| crystal | case | method | remark | result |
|---|---|---|---|---|
| CH3CCHC adsorbed on Al-terminated θ-CuAl2(001) | - | optB88-vdW//rev-vdW-DF2 | the same calculation in rev-vdW-DF2 missed its lab check; the surface itself rearranges | formation energy relative to CH4(g) and H2(g) 4.01 eV |
| F on O's site in amorphous InGaZnO4 of low density (4.75 g/cm³) | at an O site originally bonded to Zn at 2.06 Å, In at 2.07 Å, In at 2.09 Å, Fermi level at the conduction band minimum, against ½F2 and ½O2 | HISS | a learned potential made the glass; not checked against measurements; one site in one model | formation energy of the defect in the +1 charge state -0.72 eV; formation energy of the defect in the -1 charge state -1.30 eV |
| adsorbed CHNC on Ru(10-11) | - | optB88-vdW//rev-vdW-DF2 | the same calculation in rev-vdW-DF2 missed its lab check | E_form (ref. CH4(g), NH3(g), H2(g)) 2.70 eV |
| near-interface V_O in a SiO2/Si3N4 stack | 1.4 Å into the amorphous SiO2 from interface 2, at a site bonded to 2 Si, Fermi level at the VBM of amorphous Si3N4, against O2 molecules | r²SCAN | one site in one model; the defect moves or rebonds away from this site; not checked against measurements | formation energy, charge state 0 5.78 eV |